First-principles data

DFT (LDA) run on AsBi5 (Cm) finished: density of states within about 0.4 eV of the Fermi level = 0.283 states/eV per atom
DFT-r2SCAN run on triclinic Ni3Ru3WMo2Nb3 (P-1) finished: density of states within about 0.4 eV of the Fermi level = 0.740 states/eV per atom, highest zone-centre vibration of the computed cell = 258.7 cm⁻¹, energy of mixing from NbMoRuNi and NbWRuNi in the Pmmm structure = -1.118 meV/atom
DFT (LDA) run on orthorhombic Zn3AuSr (Fmm2) finished: density of states within about 0.4 eV of the Fermi level = 0.477 states/eV per atom
r2SCAN+rVV10 run on orthorhombic MoVP2 (Pmm2), 1 + 1 superlattice finished: density of states within about 0.4 eV of the Fermi level = 0.493 states/eV per atom, Drude plasma energy (mean over directions) = 4.080 eV, resistivity times mean free path, ρλ (mean over directions) = 12.68 10⁻¹⁶ Ω m²
OFR2 run on orthorhombic WSi (Amm2) finished: density of states within about 0.4 eV of the Fermi level = 0.347 states/eV per atom
WC run on hexagonal Al2Pt3La (P6/mmm) finished: density of states within about 0.4 eV of the Fermi level = 0.437 states/eV per atom
TM run on orthorhombic NiSi2 (Cmce) finished: density of states within about 0.4 eV of the Fermi level = 0.301 states/eV per atom
HISS run on orthorhombic Ni2IrCoW2Si6 (Fmm2) finished: density of states within about 0.4 eV of the Fermi level = 0.336 states/eV per atom, energy of mixing from WCoNiSi3 and WIrNiSi3 in the Pmm2 structure = 0.805 meV/atom
LAK run on cubic Pb2Rh (Fm-3m) (remark: doubtful) finished: density of states within about 0.4 eV of the Fermi level = 0.602 states/eV per atom
DFT-r2SCAN run on hexagonal GaFe3Si2 (P6/mmm) finished: density of states within about 0.4 eV of the Fermi level = 0.349 states/eV per atom, largest spin moment on one atom = 2.030 μB
DFT-r2SCAN run on tetragonal GaZnIr2 (I4/mmm) finished: density of states within about 0.4 eV of the Fermi level = 0.258 states/eV per atom
mTASK run on monoclinic Bi3Sn2Ag (Cc) finished: density of states within about 0.4 eV of the Fermi level = 0.130 states/eV per atom
optPBE-vdW run on monoclinic GaTa (P2_1/m) finished: density of states within about 0.4 eV of the Fermi level = 0.278 states/eV per atom
r2SCAN+D3(BJ) run on monoclinic Ni2PtPdTe8 (C2/m) finished: density of states within about 0.4 eV of the Fermi level = 0.478 states/eV per atom, highest zone-centre vibration of the computed cell = 215.6 cm⁻¹, energy of mixing from PtNiTe4 and PdNiTe4 in the P2/m structure = 0.875 meV/atom
optB88-vdW run on tetragonal PdNbTa (P4/nmm) finished: density of states within about 0.4 eV of the Fermi level = 0.772 states/eV per atom
DFT-PBEsol run on TaNbS2 (P-31m) finished: density of states within about 0.4 eV of the Fermi level = 0.581 states/eV per atom, highest zone-centre vibration of the computed cell = 395.6 cm⁻¹, energy of mixing from NbS and TaS in the P63/mmc structure = -3.635 meV/atom
rev-vdW-DF2 run on rhombohedral Pb7Si3C4 (R3m) finished: density of states within about 0.4 eV of the Fermi level = 0.364 states/eV per atom
DFT (LDA) run on HfPt2Ni (P4/mmm) finished: density of states within about 0.4 eV of the Fermi level = 0.272 states/eV per atom
DFT (LDA) run on tetragonal Ta4Zr3HfN4 (I4mm) finished: density of states within about 0.4 eV of the Fermi level = 0.451 states/eV per atom
DFT-r2SCAN run on tetragonal Au4V3Nb (I4/mmm) finished: density of states within about 0.4 eV of the Fermi level = 0.666 states/eV per atom, spin polarisation near the Fermi level = -2.56 %, highest zone-centre vibration of the computed cell = 227.6 cm⁻¹, largest spin moment on one atom = 2.042 μB
DFT (LDA) run on tetragonal Co4TiZr3Si4 (I4mm) finished: density of states within about 0.4 eV of the Fermi level = 0.767 states/eV per atom
DFT-PBEsol run on monoclinic Ti2ZrN (C2/m) finished: density of states within about 0.4 eV of the Fermi level = 0.602 states/eV per atom
DFT (LDA) run on Ti5Pb (P2/m) finished: density of states within about 0.4 eV of the Fermi level = 1.329 states/eV per atom
vdW-DF3-opt2 run on tetragonal ordered PtAl0.5Ga0.5 (P4/mmm) finished: density of states within about 0.4 eV of the Fermi level = 0.418 states/eV per atom
rev-vdW-DF2 run on Sr2Rh3Zn (R-3m) finished: density of states within about 0.4 eV of the Fermi level = 0.911 states/eV per atom
PBEsol+SOC run on orthorhombic ordered Mo0.5W0.5Co3 (Cmmm) finished: density of states within about 0.4 eV of the Fermi level = 1.119 states/eV per atom, largest spin moment on one atom = 0.937 μB, largest orbital moment on one atom, in size = 0.058 μB, energy of mixing from MoCo3 and WCo3 in the I4/mmm structure = 0.016 meV/atom
LDA (VWN) run on monoclinic HfMgAs2 (C2/m) finished: density of states within about 0.4 eV of the Fermi level = 0.209 states/eV per atom
AM05 run on hexagonal PbIr (P6_3/mmc) finished: density of states within about 0.4 eV of the Fermi level = 0.590 states/eV per atom
DFT-PBEsol run on orthorhombic Ni8V3Nb (Immm), -0.5% biaxial strain in the (001) plane finished: density of states within about 0.4 eV of the Fermi level = 0.753 states/eV per atom, energy relative to the unstrained cell = 0.858 meV/atom, mean in-plane stress, positive in tension = -2.469 GPa
TPSS run on tetragonal Ga2Hf8SiGe (P422) finished: density of states within about 0.4 eV of the Fermi level = 0.786 states/eV per atom
DFT-HSE06 run on orthorhombic SnPdAu (Imm2) (remark: doubtful: it relaxed to a cell whose proportions differ from the given one's by over 8%) finished: density of states within about 0.4 eV of the Fermi level = 0.327 states/eV per atom, highest zone-centre vibration of the computed cell = 182.2 cm⁻¹
TM run on Ni2SnSb (P-6m2) finished: density of states within about 0.4 eV of the Fermi level = 0.454 states/eV per atom